DFT results

compound	symmetry	case	method	remark	result
bare ruthenium (0001) substrate	-	band of the symmetric Co-C stretch of CH bonded to two C and Co (one mode per cell) at the reacting site after the step CoCp(CO)2 → Co(C5H5)(CO)* + CO*, computational cell 1.0 nm² in area	r2SCAN+rVV10	not checked against measurements; the product may have lower forms	infrared intensity I⊥ (per cell, field perpendicular to the surface plane) 1.1 km/mol
4H-silicon carbide	-	magnesium substituting for silicon neighboring scandium substituting for silicon (MgSi–ScSi), 4H polytype, charge 0, spin 3/2, on the hexagonal site of Si and the quasi-cubic site of Si, about Cs symmetry, nucleus: Sc with 4 C at 2.10 to 2.15 Å, part of the defect, 2.1 Å from the atom with the most spin	DD-PBE0 on HSE06 geometries	the ground state is unsure	net spin within the atom's Voronoi cell 0.070 electrons
tetragonal ordered In0.5Al0.5P	P-4m2	beryllium substituting for indium (BeIn)	DD-RSH-CAM + a hydrogenic model with r2SCAN's band mass	this method missed its lab check	charge-state transition level (-1/0) referenced to the VBM 0.06 eV; charge-state transition level (-1/0) under the CBM 2.32 eV
the reaction Ir(acac)* + O* → Ir* + CH3C(O)2CHC(CH3)O* on Ir(100)	-	acac: acetylacetonate	RPBE//rev-vdW-DF2	-	E_act vs. separately adsorbed reactants 1.63 eV
Sc(N(CH3)2)3 + CH3OH → Sc(N(CH3)2)2(CH3O) + HN(CH3)2 (gas phase)	-	-	collision theory for hard spheres 5 Å across	not checked against measurements; no saddle was found, and the real rate may be far lower	log10 k∞ at 100 °C (upper limit, k∞ in cm³ molecule⁻¹ s⁻¹) -9.4; log10 k∞ at 200 °C (upper limit, k∞ in cm³ molecule⁻¹ s⁻¹) -9.3; log10 k∞ at 300 °C (upper limit, k∞ in cm³ molecule⁻¹ s⁻¹) -9.3; log10 k∞ at 400 °C (upper limit, k∞ in cm³ molecule⁻¹ s⁻¹) -9.2
F-43m InSb host with zinc incorporated at 1.56% of the indium lattice positions (2.3×10²⁰ cm⁻³)	-	ordered doping with neutral centers, lattice parameters constrained to undoped r2SCAN+rVV10 values, excluding spin-orbit coupling	r2SCAN	not checked against measurements	impurity scattering potential for holes (rms matrix element times cell volume) at q = 0.42 Å⁻¹ and 0.18 eV from the valence band edge 39 eV Å³
H-saturated Si(001)-(2×1) with in-plane strain εxx = εyy = −3.0%	-	neutral N atom on Si's site, simulation box cross-sectional area: 2.22 nm2	HSE06-D3(BJ)//r2SCAN+rVV10	includes a rearrangement of the surface; its k-points omit Γ, so the gap may be too wide	theoretical gap of the thin slab with its surface states (with N in the fourth atomic layer (between the dimer rows)) 1.27 eV; highest occupied level of the slab (with N in the fourth atomic layer (between the dimer rows), relative to vacuum) -5.06 eV; lowest unoccupied level of the slab (with N in the fourth atomic layer (between the dimer rows), relative to vacuum) -3.79 eV; theoretical gap of the thin slab with its surface states, with N in the sixth atomic layer 1.10 eV; highest occupied level of the slab (with N in the sixth atomic layer, relative to vacuum) -4.85 eV; lowest unoccupied level of the slab (with N in the sixth atomic layer, relative to vacuum) -3.75 eV
Na2Si2O5 in the amorphous state	-	one H2 molecule, at one cell's bottleneck, in a ring of 2 Na, 3 Si and 5 O atoms, centred 1.74 Å from the nearest atom of the undisturbed glass, closest contact H to O 2.01 Å	rev-vdW-DF2 on r2SCAN+rVV10 geometries	not checked against measurements; a learned potential made the glass; bonds of the glass change	energy barrier for permeation from the gas phase to the highest saddle point on the most favourable path through the glass 0.72 eV; activation energy for diffusion, from the most stable site to the top of the easiest path through the glass 0.76 eV
Mo3Si	Pm-3n	B migration by the interstitial mechanism	RPBE + harmonic transition-state theory on rescaled r2SCAN geometries and vibrations	not checked against measurements; most of the impurity would be trapped at vacancies, so a measured diffusivity would be lower	log10 of the diffusion coefficient in m²/s at 100 °C -11.2; log10 of the diffusion coefficient in m²/s at 400 °C -9.2; log10 of the diffusion coefficient in m²/s at 800 °C -8.4; activation energy for diffusion from the Arrhenius slope at 400 °C 0.31 eV; log₁₀[D₀/(m² s⁻¹)] at 400 °C -6.9
porous organosilicate glass (SiCOH) with two methyl groups to three Si (modelled as Si27C18O45H54)	-	reaction Si-CH3 + CH3OH → Si-OCH3 + CH4 of one molecule with one Si-CH3 bond, at one 1.84 Å bond picked as typical, with the attacked Si bonded to 3 O and 1 C, and the leaving C to 3 H and 1 Si at angles of 111°, 111° and 111° to the bond, at the transition state	r2SCAN+rVV10	the glass is a bond-switching model	QTAIM charge of the attacked Si center 3.19 e; Bader charge q(C) of the leaving atom -0.62 e; atoms-in-molecules (AIM) net charge of the molecule's oxygen -1.29 e; Bader charge on the transferred H atom 0.46 e
hydroxylated m-HfO2(-111) with 2.3 terminal and 2.3 bridging OH groups per nm²	-	gain peak (mostly the antisymmetric deformation of CH3 bonded to C; the higher in wavenumber of 2 such) in the infrared difference spectrum (after less before, reacting groups only, field normal to the surface, 20 cm-1 line width) of the step O-H* + GaEt3 → O-GaEt2* + C2H6, computational cell 1.3 nm² in area	r2SCAN+rVV10	such values missed their lab check in r2SCAN+rVV10; the product may have lower forms	harmonic normal-mode frequency 1490 cm-1
gaseous Co(CO)(NO)(py)⁻	-	doublet, anion of: carbonyl(nitrosyl)(pyridine)cobalt	ωB97X-D3(BJ)	-	Hirshfeld group spin population of the nitrosyl fragment 1.40; Hirshfeld spin density on the pyridine ligand 0.85
interstitial B at the coincidence interface of C54 TiSi2(001) with N-terminated wurtzite AlN(000-1)	-	one solute per 0.79 nm² of interface, 4:9 surface-cell match, rotation angle 0.1°, AlN under 2.5% and 1.9% in-plane strain, a shortest, c longest	RPBE	the same calculation in r2SCAN missed its lab check; an idealized interface, with no sites tried inside the AlN; the fracture surfaces are metastable; the conductor would break within itself first	ΔW_sep per solute atom (Rice-Wang), solute on the TiSi2 fracture surface, negative for embrittlement 0.69 eV
amorphous In-Ga mixed oxide with a molar In-to-Ga ratio of 2:1	-	O atom (bonded to 2 In and 2 Ga; 3.61 Å from the defect) at an O vacancy (charge 0; the missing O was bonded to 2 In and 2 Ga; nearest metals In at 1.8 Å, Ga at 1.8 Å, In at 2.1 Å, Ga at 2.3 Å and Ga at 3.7 Å)	r2SCAN	not checked against measurements; a learned potential made the glass; with the core hole its sign may differ	ΔEB(O 1s, initial state) with respect to the pristine-film O average 0.37 eV; initial-state O 1s core-level binding energy shift relative to the same atom in the defect-free structure -0.23 eV
subsurface O interstitial in Ti(0001)	-	most stable subsurface site at depths of 2.15 to 4.3 Å, 1.9 O per nm²	BEEF-vdW on rescaled rev-vdW-DF2 geometries	the same calculation in rev-vdW-DF2 missed its lab check on pure metals; magnetic, but relaxed without spin	oxygen absorption energy from H2O gas with release of H2 gas (positive = endothermic) -3.24 eV; energy difference ΔE with respect to O at the surface adsorption site 0.32 eV
a-SiO_x with x = 1.75 (simulation cell: Si40O70)	-	reaction Si-O + H2 → Si-H + H-O of one molecule with one Si-O bond, for the bond with the lowest-energy transition state found	rev-vdW-DF2 on r2SCAN+rVV10 geometries	barely checked against measurements; the glass is a bond-switching model; probably about 0.2 eV too low, to judge by coupled cluster on molecules	ETS − E(lowest state of the molecule beside the bond) 1.94 eV
wurtzite Zn0.67Mg0.33O with Ge on 4.17% of the cation sites and compensating vacancies on 4.17% of the cation sites	-	stress-free, one quasi-random Zn28Mg16Ge2O48 cell	r2SCAN+rVV10	-	effective CN of Zn 3.9; mean bond length of zinc atoms 1.968 Å; effective CN of Mg 4.0; mean bond length of magnesium atoms 1.962 Å; effective CN of Ge 3.9; mean bond length of germanium atoms 1.772 Å
wurtzite gallium nitride	P63mc	calcium substituting for gallium neighboring sulfur substituting for nitrogen (CaGa–SN), lowest-energy configuration for each charge state	HSE06	not checked against measurements	charge-state transition level (0/+1) referenced to the VBM 0.32 eV; pressure coefficient of ε(+1/0) − EV -3 meV/GPa; d(EC − ET)/dp, +1/0 level 41 meV/GPa
intermediate in the aqueous cleavage of the Si-N bond of Si(NH2)3-NH2 (a cluster model of silicon nitride) by water	-	2 further explicit waters, in pure water, associative path; at this point: adduct	ωB97M-V/SMD//B3LYP-D4	-	Si(central)–N(leaving) Wiberg index 0.35; IAO-derived charge of the silicon center 1.74 e; IAO charge on the leaving N -0.77 e; Wiberg bond index (WBI) for the new Si-O bond 0.60
Si-H bond cleavage in SiH(CH3)2-H, a cluster model of H-rich SiC or SiCO, by aqueous OH⁻	-	plus 3 explicit H2O, etchant conc. 1 M, proceeding associatively	ωB97M-V/SMD//B3LYP-D4	this method missed its lab check; the change with temperature is unreliable	activation free energy at 80 °C (largest rise from the reactants or any earlier minimum) 85.3 kJ/mol; log10(k_Eyring/s⁻¹) per bond at 80 °C with 1 mol/L etchant 0.2
a-InGaZnO (In:Ga:Zn = 3:1:1)	-	O atom (bonded to 3 In and 1 Zn; 2.84 Å from the defect) at an O vacancy (charge 0; the missing O was bonded to 2 In and 2 Zn; nearest metals Zn at 1.6 Å, Zn at 1.8 Å, In at 1.8 Å, In at 2.5 Å and Zn at 3.7 Å)	LAK on r2SCAN geometries	such values missed their lab check; a learned potential made the glass	electric quadrupole coupling constant C_Q of the O-17 nucleus 2.52 MHz
a-Si2N2O with coverages of 1.7 nm⁻² for NH2, 3.4 nm⁻² for OH and 3.4 nm⁻² for NH	-	etch step (*NH)2(*O)SiF + HCl(g) → (*NH)(*O)SiClF + *NH2 (HCl breaking the Si-N back bond), initial-state bond distances at the Si site: 1.59 Å to F, 1.64 Å to O, 1.69 and 1.71 Å to N, with the 1.71 Å bond breaking, surface cell of 1.18 nm²	HSE06-D3(BJ)//r2SCAN+rVV10	r2SCAN+rVV10 missed its lab check on barriers; a higher saddle may lie on the way; its edge-sharing tetrahedra may be unusually reactive; one patch of a glass that a learned potential made; one site of one small amorphous model; the saddle covers only a later part of the step; the saddle covers only part of the step; the surface is metastable, as it has a lower form	backward barrier 0.80 eV
Ge	Fd-3m	ordered alloy with P on 1 of 16 Ge sites, neutral Ge15P cell of symmetry R3m, in tension along [111], other stresses relaxed	r2SCAN	-	interatomic distance of the most elongated Ge-P neighbor pair at 0% strain in tension 2.453 Å; interatomic distance of the most elongated Ge-P neighbor pair at 1% strain in tension 2.468 Å; interatomic distance of the most elongated Ge-P neighbor pair at 2.5% strain in tension 2.501 Å; interatomic distance of the most elongated Ge-P neighbor pair at 5% strain in tension 2.566 Å; interatomic distance of the most elongated Ge-P neighbor pair at 7.5% strain in tension 2.654 Å; interatomic distance of the most elongated Ge-P neighbor pair at 10% strain in tension 2.754 Å
monoclinic IGZO	P2/m	tungsten substituting for indium neighboring a zinc antisite on the gallium site (WIn–ZnGa), Ga and Zn ordered in rows, charge 0, spin 1, on the In site with 6 O at a mean 2.19 Å, about Cs symmetry, nucleus: Zn with 4 O at 1.93 to 2.05 Å, 3.56 Å from the atom with the most spin, mean of 2 alike	PBEsol on HSE06 geometries	sensitive to the k-mesh	eQV_zz/h (⁶⁷Zn) 11.2 MHz; net spin within the atom's Voronoi cell 0.003 electrons